Within LDA, Al3S4 [Fd-3m, No. 227] is found to have a DOS within ~0.4 eV of EF of 0.235 states/eV per atom and a relative energy vs. the C2/m polymorph of -22.64 meV atom⁻¹.